Simulation summary

| compound | system | theory | remark | transition level above valence band (+5/+2) [eV] | transition level below conduction band (+5/+2) [eV] |
|---|---|---|---|---|---|
| bixbyite In2O3 | Sn substituting for In adjacent to C substituting for O | HSE06 | C_O–Sn_In(+5) may not be converged | 2.18 | 0.43 |